| compound | case | method | a-axis lattice constant [Å] | length of lattice vector b [Å] | unit-cell parameter c [Å] | mean dopant–neighbour distance over the 6 closest atoms [Å] | change in average atomic volume [%] |
|---|---|---|---|---|---|---|---|
| R-Nb$_2$O$_5$ | Nb-site vanadium, 1 out of 8 | PBEsol | 12.73 | 3.789 | 3.949 | 1.917 | -1.830 |